Q: What does r2SCAN+rVV10 with the gap of HSE06, with independent particles give for HgAg2GeTe2Se2 (space group C2)?
A: The film extinction coefficient at 248 nm is 1.67 and the film RI at 248 nm is 2.33.

Q: What does r2SCAN+rVV10 give for IrSrBa2 (space group Immm)?
A: The theoretical bandgap is 0.00 eV.

Q: What does r2SCAN+rVV10 give for Ti2Sn3O10 (space group Cmm2)?
A: The ΔE_f is -2.49 eV per atom.

Task: estimate the r2SCAN+rVV10 result for InSiP (space group Imm2).
Answer: ΔE_f -0.18 eV per atom

Q: What does DFT-r2SCAN give for Ru2Mo (space group C2/m)?
A: The theoretical bandgap is 0.00 eV.

Q: What does r2SCAN+rVV10 give for In4Hg3S (space group R-3m)?
A: The bulk modulus B is 45 GPa.

Q: What does DFT-r2SCAN give for the Mo2VTi2(11-20) surface (space group R-3m)?
A: The E_surf is 2.34 J/m².

Task: estimate the Boltzmann equation in r2SCAN result for Nd2O2CN2 (space group P-3m1).
Answer: wave-like tunneling fraction of the lattice thermal conductivity at 300 K from the Boltzmann transport equation with r2SCAN 4.00 %, highest-to-lowest directional ratio of lattice thermal conductivity κ_l at 300 K obtained by solving the BTE with r2SCAN force constants 2.07, lattice thermal conductivity along the least conductive direction at 300 K (BTE, r2SCAN) 5.22 W/mK, average phonon linewidth-to-frequency ratio at 300 K from the Boltzmann transport equation with r2SCAN 2.70 %, κ_l,avg (300 K, phonon BTE, r2SCAN) 8.95 W/mK and isotropically averaged lattice contribution to the thermal conductivity for a crystallite size of 20 nm at 300 K (DFT, r2SCAN) 3.84 W/mK

Q: What does DD-RSH-CAM with spin-orbit coupling give for La3Zn3Ge2SbO14 (space group P321)?
A: The theoretical bandgap is 6.40 eV.

Q: What does AMSET without the carriers' screening of phonons (r2SCAN's bands fitted to HSE06's, with spin-orbit coupling) give for Bi4In2S9 (space group P-3c1)?
A: The polar optical phonon (POP) fraction of intrinsic hole scattering at 600 K is 99 %, the AMSET p-type PF_best/PF_worst at 600 K and the optimal doping for the best axis is 1.2, the p-type PF_max (AMSET, best axis, 600 K) is 3.5 μW/(cm K²), the σ (p = 10¹⁹ cm⁻³, 600 K, AMSET) is 18 S/cm and the AMSET-calculated mobility at 600 K for a hole concentration of 10¹⁹ cm⁻³ is 11 cm²/(V s).

Q: What does DFT-r2SCAN give for Sn5Te6 (space group C2/m)?
A: The ΔE_f is -0.23 eV per atom.

Task: estimate the DFT-r2SCAN result for LiSiS2 (space group P2/m).
Answer: BTE-calculated LTC along the a axis at 300 K using r2SCAN 1.74 W/mK, lattice thermal conductivity along the b axis at 300 K (BTE, r2SCAN) 4.29 W/mK, κ_ph ∥ c (300 K, BTE, r2SCAN) 1.21 W/mK, phonon mean free path at which the normalized cumulative κ_L reaches 0.5 (BTE with r2SCAN, T = 300 K) 8.0 nm, isotopically pure average lattice thermal conductivity at 300 K (r2SCAN, BTE) 2.47 W/mK and 4ph scattering rate Γ_4ph normalised by the total rate for heat-carrying modes at 300 K (BTE with r2SCAN force constants) 26.4 %

Task: estimate the Boltzmann equation in the hybrid HSE06 result for 8H-SiC (space group P6_3mc).
Answer: κ_L,max/κ_L,min at 300 K (HSE06, BTE) 1.51, lowest directional lattice thermal conductivity at 300 K from the Boltzmann transport equation with HSE06 286.96 W/mK, HSE06 average phonon linewidth-to-frequency ratio at 300 K 0.1 % and mean phonon thermal conductivity at 300 K from Boltzmann transport with the HSE06 hybrid functional 384.31 W/mK
In experiments on SiC (4H, P63mc), the thermal conductivity is 4.9 W/(cm K) (298 K, high purity).

Task: estimate the the bands' velocities (r2SCAN, with PBEsol's spin-orbit correction) result for tetragonal Ni3Ta.
Answer: Drude plasma frequency from r2SCAN, SOC-corrected where applicable 4.30 eV

Task: estimate the DFT-r2SCAN result for BaTe3O7 (space group P21/c).
Answer: electron effective mass in the lightest direction 1.33 mₑ, m*_e along the heaviest axis 9.23 mₑ, energy of the next band above the CBM at the same k-point, relative to the CBM 0.20 eV, smallest vertical gap to the next band up among states near the conduction band edge 0.00 eV, abs(E_c↑ − E_c↓) 0.00 eV and m_h* along the lightest direction 11.66 mₑ

Task: estimate the DFT-r2SCAN result for the ZnMgLi3(01-12) surface (space group R3m).
Answer: E_surf 0.64 J/m²